Computed values

With DFT (r2SCAN), we obtain for hcp Re (spin-paired calculation) an energy of formation of 0.00 eV per atom.
Calculations on orthorhombic KNb3O8 (space group #63) with r2SCAN+rVV10 yield an energy of formation of -2.88 eV per atom.
Calculations on tetragonal SrRh4As3 (space group #123) with DFT (r2SCAN) yield an energy of formation of -0.76 eV per atom.
Calculations on rhombohedral K4Ti2Ta2O11 (space group #166) with DFT (r2SCAN) yield an energy of formation of -2.88 eV per atom.
With DFT (r2SCAN), we obtain for LiFe4AlO8 (space group C2/m) an energy of formation of -2.03 eV per atom.
Calculations on hexagonal Cs2AgCl3 (space group #194) with r2SCAN+rVV10 yield an energy of formation of -1.68 eV per atom.
Calculations on monoclinic KLaMg4P4 (space group #13) with DFT (r2SCAN) yield an energy of formation of -1.03 eV per atom.
Calculations on tetragonal Sr3TiVO7 (space group #107) with r2SCAN+U yield an energy of formation of -3.20 eV per atom.
With DFT (r2SCAN), we obtain for orthorhombic Ca2Pd2Cd (space group #71) an energy of formation of -0.68 eV per atom.
With DFT (r2SCAN), we obtain for tetragonal LiYCoGa5 (space group #129) an energy of formation of -0.39 eV per atom.
Calculations on Ba2MnFeO5 (space group Pma2) with DFT (r2SCAN) yield an energy of formation of -2.41 eV per atom.
Calculations on BaLa4PtSi4 (space group Cmcm) with DFT (r2SCAN) yield an energy of formation of -0.81 eV per atom.
Calculations on orthorhombic BaSiO3 with DFT-PBE yield an energy of formation of -2.97 eV per atom. In experiments on it, the formation enthalpy is -1610 kJ/mol.
With DFT-PBE, we obtain for orthorhombic MnInO3 (space group #62) an energy of formation of -1.53 eV per atom.
With r2SCAN+rVV10, we obtain for orthorhombic RbOH·H2O (space group #36) an energy of formation of -1.33 eV per atom. Measurements on RbOH(H2O) (phase not stated) find a formation enthalpy of -178.98 kcal/mol (single crystal, 298 K).
Calculations on tetragonal Sm3MnPO3Te (space group #129) with DFT (r2SCAN) yield an energy of formation of -2.77 eV per atom.
With DFT (r2SCAN), we obtain for VReB (space group Cmcm) an energy of formation of -0.60 eV per atom.
With r2SCAN+rVV10, we obtain for MgBr2 (space group P-3m1) an energy of formation of -1.71 eV per atom. In experiments on MgBr2 (P-3m1), the formation enthalpy is -524.3 kJ/mol (hexagonal, 298 K).
Calculations on tetragonal SnSi4Se2S4 (space group #119) with DFT (r2SCAN) yield an energy of formation of -0.48 eV per atom.
With DFT (r2SCAN), we obtain for CsK2Ag3Sb2 (space group R-3m) an energy of formation of -0.45 eV per atom.
Calculations on orthorhombic LiLaS2 (space group #59) with hybrid DFT (HSE06) yield an energy of formation of -2.07 eV per atom.
With DFT (r2SCAN), we obtain for monoclinic Ca4Ni3C5 (space group #12) an energy of formation of -0.26 eV per atom.
With r2SCAN+rVV10, we obtain for trigonal SrBi4Te4 (space group #164) an energy of formation of -0.57 eV per atom.
Calculations on Tl3SbS3 (space group R3m) with HSEsol yield an energy of formation of -0.29 eV per atom.